Calculated properties

La₂Au (R-3m) / PET-OMat-S (machine-learned potential) / bulk modulus K: 33 GPa
AgLaYAl (F-43m) / HSE06 / bulk modulus K: 58 GPa
SrRhNi (Imma) / SevenNet-0 (machine-learned potential) / bulk modulus K: 86 GPa
L12 ZrIr3 (Pm-3m) / PET-OMAD-S (machine-learned potential) / bulk modulus K: 263 GPa
HgZn₇S₄Se₄ (P3m1) / PBEsol / bulk modulus K: 68 GPa
MoPb2 (I4/mcm) / PBEsol / bulk modulus K: 107 GPa
Sr2CuIn3 (Cm) / PET-OMat-S (machine-learned potential) / bulk modulus K: 38 GPa
Ti₂MoGa (Fm-3m) / PET-OMAD-S (machine-learned potential) / bulk modulus K: 155 GPa
Y₂ZrP₃ (I4/mmm) / PBEsol / bulk modulus K: 108 GPa
SrGeTe₂ (R-3m) / PBEsol / bulk modulus K: 44 GPa
ZnIn2HfO6 (R3) / MACE-MPA-0 (machine-learned potential) / bulk modulus K: 145 GPa
Pt₂Cu₂Al (I4/mmm) / r2SCAN / bulk modulus K: 196 GPa
ordered Ta₂.₅Nb₀.₅Si (P-4m2) / PET-MAD-S 1.6 (machine-learned potential) / bulk modulus K: 172 GPa
B1 silver(I) chloride / PBEsol / bulk modulus K: 57 GPa; vs expt.: bulk modulus 44.03 GPa (rock salt, single crystal, 300 K, adiabatic, ultrasonic pulse)
Ca4SeSF4 (Cmmm) / PBE0 / bulk modulus K: 65 GPa
Zn₃Zr₂TiN₆ (C2/m) / PBEsol / bulk modulus K: 136 GPa
Ba₂CuS₃ (Immm) / MACE-MPA-0 (machine-learned potential) / bulk modulus K: 49 GPa
Ti₂Pt₂GePb (R3m) / PET-OMAD-S (machine-learned potential) / bulk modulus K: 144 GPa
TiNb₅C₃ (P31m) / SevenNet-0 (machine-learned potential) (remark: doubtful: the cell is unstable against strain in DFT) / bulk modulus K: 198 GPa
HfV₂C₂ (R-3m) / PBEsol / bulk modulus K: 225 GPa
BaAgInGa₂ (Imm2) / MACE-MPA-0 (machine-learned potential) / bulk modulus K: 39 GPa
LaSc₃ (Cmmm) / PBEsol / bulk modulus K: 46 GPa
Ta₂Ge₃ (I4/mmm) / PET-OMat-S (machine-learned potential) / bulk modulus K: 143 GPa
CsCaBr₂Cl (Cmmm) / PBEsol / bulk modulus K: 23 GPa
Y₂ZnGa₃ (P3m1) / PBEsol / bulk modulus K: 81 GPa
CdIn2GeO6 (R-3) / PBEsol / bulk modulus K: 143 GPa
MnZnCl₂ (C2/m) / PBEsol / bulk modulus K: 11 GPa
Ga₇P₂As₃Sb₂ (R3m) / PBEsol / bulk modulus K: 65 GPa
TaIrCoNi (I-4m2) / PBEsol / bulk modulus K: 275 GPa
CaIrNiP₂ (I-4m2) / MACE-MPA-0 (machine-learned potential) / bulk modulus K: 90 GPa
YInN₂ (P3m1) / PBEsol / bulk modulus K: 113 GPa
Nb₄TaCN₄ (P-6m2) / PBEsol / bulk modulus K: 331 GPa